Computed values

GeAs2Te4 (No. 160), R3m-ordered, unlike-pair fraction 20%
functional: MACE-MPA-0 (machine-learned potential)
remark: doubtful: it includes the strain energy of another functional's geometry
configurational energy relative to the ordered R-3m structure containing 40% unlike pairs: 3.287 meV/atom